Calculated properties

Crystal & Space group & System & Method & Remark & Result \\
\hline
Ga1 La2 Te1 & Cmcm & (001)-oriented surface, 13.1 Å film & HSE06 hybrid DFT & - & mean density of states in a window of roughly ±0.2 eV centred on E_F 0.585 states/eV per atom \\
Ge1 Sb1 Y2 & Cmcm & (001)-oriented surface, 6.1 Å film & r2SCAN meta-GGA & - & mean density of states in a window of roughly ±0.2 eV centred on E_F 0.551 states/eV per atom \\
ordered Cs0.5Na0.5CdSb & P-3m1 & - & DFT-LDA & - & mean density of states in a window of roughly ±0.2 eV centred on E_F 0.076 states/eV per atom \\
Rh3 Si1 & I4/mcm & - & r2SCAN meta-GGA & - & mean density of states in a window of roughly ±0.2 eV centred on E_F 0.814 states/eV per atom \\
Al2 Ga1 Ni4 Y1 & R-3m & (11-20)-oriented surface, 10.0 Å film & r2SCAN meta-GGA & - & mean density of states in a window of roughly ±0.2 eV centred on E_F 0.541 states/eV per atom \\
Ag2 Sn1 & - & thin (100)-oriented layer, about 7 Å thick, with In for the outermost Sn & DFT (PBEsol) & doubtful & mean density of states in a window of roughly ±0.2 eV centred on E_F 0.425 states/eV per atom \\
Eu2 O2 S1 & P-3m1 & (10-11)-oriented surface, 8.9 Å film & DFT (PBEsol) & - & mean density of states in a window of roughly ±0.2 eV centred on E_F 1.588 states/eV per atom; spin polarisation near the Fermi level 99.99 %; max. atomic spin moment m_s 6.151 Bohr magnetons \\
Ir1 Ni5 Zn4 & P4/mmm & (110)-oriented surface, 5.6 Å film & HSE06 hybrid DFT & - & mean density of states in a window of roughly ±0.2 eV centred on E_F 0.351 states/eV per atom \\
Se4 V3 & C2/m & (010)-oriented surface, 6.7 Å film & DFT (PBEsol) & not the ground state; doubtful & mean density of states in a window of roughly ±0.2 eV centred on E_F 0.653 states/eV per atom; spin polarisation near the Fermi level 48.10 %; max. atomic spin moment m_s 1.913 Bohr magnetons \\
Nb1 Sb1 Ti1 & P4/nmm & - & r2SCAN+SOC & - & mean density of states in a window of roughly ±0.2 eV centred on E_F 0.507 states/eV per atom \\
Co1 O6 Os1 Sr2 & I4/m & (100)-oriented surface, 11.0 Å film & DFT (PBEsol) & doubtful & mean density of states in a window of roughly ±0.2 eV centred on E_F 0.664 states/eV per atom; spin polarisation near the Fermi level -28.06 %; max. atomic spin moment m_s 2.371 Bohr magnetons \\
Ag1 W7 & Cmmm & (010)-oriented surface, 11.1 Å film & r2SCAN+rVV10+SOC & - & mean density of states in a window of roughly ±0.2 eV centred on E_F 0.661 states/eV per atom \\
IrNiSi & P4/nmm & - & DFT-LDA & - & mean density of states in a window of roughly ±0.2 eV centred on E_F 0.783 states/eV per atom \\
Co5 Cu2 & R-3m & (11-20)-oriented surface, 6.2 Å film & r2SCAN meta-GGA & - & mean density of states in a window of roughly ±0.2 eV centred on E_F 0.672 states/eV per atom; spin polarisation near the Fermi level -58.34 %; max. atomic spin moment m_s 2.102 Bohr magnetons \\
Ti8Ta & I4/mmm & (110) surface, 12.2 Å film & optPBE-vdW & - & mean density of states in a window of roughly ±0.2 eV centred on E_F 2.021 states/eV per atom \\
Al1 Ti2 & P6_3/mmc & (10-10)-oriented surface, 7.8 Å film & r2SCAN meta-GGA & - & mean density of states in a window of roughly ±0.2 eV centred on E_F 1.472 states/eV per atom \\
Cr4 Mo3 & I4/mmm & (110)-oriented surface, 4.2 Å film & r2SCAN meta-GGA & - & mean density of states in a window of roughly ±0.2 eV centred on E_F 1.179 states/eV per atom \\
Ni1 Rh3 & Pm-3m & (111)-oriented surface, 4.3 Å film & HSE06 hybrid DFT & doubtful & mean density of states in a window of roughly ±0.2 eV centred on E_F 0.522 states/eV per atom \\
Cu1 Te2 Ti6 & P-62m & (10-10)-oriented surface, 12.2 Å film & HISS & - & mean density of states in a window of roughly ±0.2 eV centred on E_F 0.515 states/eV per atom \\
Al1 Au2 La1 Zn1 & - & thin (100)-oriented layer, about 8 Å thick, with Ge for the outermost Al & DFT (PBEsol) & - & mean density of states in a window of roughly ±0.2 eV centred on E_F 0.585 states/eV per atom \\
Al3 Ga2 Ru1 Sc3 & P-62m & (10-10)-oriented surface, 5.7 Å film & r2SCAN meta-GGA & - & mean density of states in a window of roughly ±0.2 eV centred on E_F 1.078 states/eV per atom \\
Ag2 In1 & Cmcm & (001)-oriented surface, 4.8 Å film & HSE06 hybrid DFT & doubtful & mean density of states in a window of roughly ±0.2 eV centred on E_F 0.411 states/eV per atom \\
Ir1 La3 & Pnma & (100)-oriented surface, 7.3 Å film & HSE06 hybrid DFT & - & mean density of states in a window of roughly ±0.2 eV centred on E_F 0.862 states/eV per atom \\
Mg1 Rh1 Zn1 & - & thin (001)-oriented layer, about 14 Å thick (on the ordered crystal's own axes), with Cd for the outermost Mg & DFT (PBEsol) & - & mean density of states in a window of roughly ±0.2 eV centred on E_F 0.459 states/eV per atom \\
Ga1 Mg1 Ru1 & I4mm & - & HSE06 hybrid DFT & - & mean density of states in a window of roughly ±0.2 eV centred on E_F 0.289 states/eV per atom; average Fermi velocity 6.704 10⁵ m/s \\
Fe1 Hf2 In1 & P4/mmm & - & DFT (PBEsol) & - & mean density of states in a window of roughly ±0.2 eV centred on E_F 0.971 states/eV per atom \\
Ag4 Au1 In1 & Cmmm & (100)-oriented surface, 6.1 Å film & DFT (PBEsol) & doubtful & mean density of states in a window of roughly ±0.2 eV centred on E_F 0.289 states/eV per atom \\
PtSbSe & P213 & (001) surface, 12.7 Å film & rev-vdW-DF2 & - & mean density of states in a window of roughly ±0.2 eV centred on E_F 0.272 states/eV per atom \\
Sr8Ca & I4/mmm & - & BLYP & - & mean density of states in a window of roughly ±0.2 eV centred on E_F 1.399 states/eV per atom \\
Nb4 Ni1 & Fmmm & (010)-oriented surface, 4.3 Å film & SOGGA & - & mean density of states in a window of roughly ±0.2 eV centred on E_F 1.327 states/eV per atom \\
Hf2 N7 Nb3 Zr2 & C2/m & (100)-oriented surface, 9.9 Å film & r2SCAN meta-GGA & doubtful & mean density of states in a window of roughly ±0.2 eV centred on E_F 0.450 states/eV per atom \\
Au1 Cu2 Sn3 & R-3 & (11-20)-oriented surface, 10.9 Å film & DFT (PBEsol) & - & mean density of states in a window of roughly ±0.2 eV centred on E_F 0.439 states/eV per atom \\